BeGeSb$_2$ [#122]; r2SCAN+rVV10; average linear TEC at T = 1000 K 7.8 ×10⁻⁶ K⁻¹; average linear TEC at T = 1300 K 7.9 ×10⁻⁶ K⁻¹
stannite Cu$_2$HgSnS$_4$; r2SCAN; average linear TEC at T = 100 K 4.6 ×10⁻⁶ K⁻¹; average linear TEC at T = 200 K 8.5 ×10⁻⁶ K⁻¹; average linear TEC at T = 300 K 9.8 ×10⁻⁶ K⁻¹; average linear TEC at T = 400 K 10.3 ×10⁻⁶ K⁻¹; average linear TEC at T = 500 K 10.5 ×10⁻⁶ K⁻¹; average linear TEC at T = 700 K 10.8 ×10⁻⁶ K⁻¹
BaLu$_2$O$_4$ [#62]; r2SCAN; average linear TEC at T = 100 K 4.8 ×10⁻⁶ K⁻¹; average linear TEC at T = 200 K 7.9 ×10⁻⁶ K⁻¹; average linear TEC at T = 300 K 9.1 ×10⁻⁶ K⁻¹; average linear TEC at T = 400 K 9.7 ×10⁻⁶ K⁻¹; average linear TEC at T = 500 K 10.0 ×10⁻⁶ K⁻¹; average linear TEC at T = 700 K 10.3 ×10⁻⁶ K⁻¹
ZnIn2SnO6 [R3]; r2SCAN; average linear TEC at T = 100 K 3.2 ×10⁻⁶ K⁻¹; average linear TEC at T = 200 K 6.0 ×10⁻⁶ K⁻¹; average linear TEC at T = 300 K 7.5 ×10⁻⁶ K⁻¹; average linear TEC at T = 400 K 8.2 ×10⁻⁶ K⁻¹; average linear TEC at T = 500 K 8.6 ×10⁻⁶ K⁻¹; average linear TEC at T = 700 K 9.0 ×10⁻⁶ K⁻¹
CdIn$_2$SnAs$_4$ [#121]; r2SCAN+rVV10; average linear TEC at T = 100 K 2.0 ×10⁻⁶ K⁻¹; average linear TEC at T = 200 K 4.3 ×10⁻⁶ K⁻¹; average linear TEC at T = 300 K 4.9 ×10⁻⁶ K⁻¹; average linear TEC at T = 400 K 5.2 ×10⁻⁶ K⁻¹; average linear TEC at T = 500 K 5.3 ×10⁻⁶ K⁻¹; average linear TEC at T = 700 K 5.4 ×10⁻⁶ K⁻¹
CaCuP [#194]; r2SCAN; average linear TEC at T = 1000 K 14.4 ×10⁻⁶ K⁻¹
2H-MoS$_2$ [#194]; r2SCAN+rVV10; average linear TEC at T = 1000 K 8.2 ×10⁻⁶ K⁻¹; average linear TEC at T = 1300 K 8.3 ×10⁻⁶ K⁻¹
TiNb$_3$O$_6$ [#148]; r2SCAN+U; average linear TEC at T = 100 K 1.5 ×10⁻⁶ K⁻¹; average linear TEC at T = 200 K 3.6 ×10⁻⁶ K⁻¹; average linear TEC at T = 300 K 4.8 ×10⁻⁶ K⁻¹; average linear TEC at T = 400 K 5.5 ×10⁻⁶ K⁻¹; average linear TEC at T = 500 K 5.8 ×10⁻⁶ K⁻¹; average linear TEC at T = 700 K 6.2 ×10⁻⁶ K⁻¹